[LDA] RhNiP (P4/nmm, No. 129), (100) slab, 3.5 Å thick: work function Φ = 5.13 eV
[HISS] PtCuAl, slab cut parallel to the (110) plane, ~8 Å thick, outermost Cu replaced by Ni: work function Φ = 4.55 eV
[HSE06] Ba8AuIn2 (C2/m, No. 12), (001) slab, 22.7 Å thick (remark: doubtful: the cells may differ in a second way, such as a distortion that only some of them made, so their differences needn't come from the stated change): work function Φ = 2.13 eV
[PBEsol] Sr2NiH5 (I4mm, No. 107), (100) slab, 5.2 Å thick: work function Φ = 2.13 eV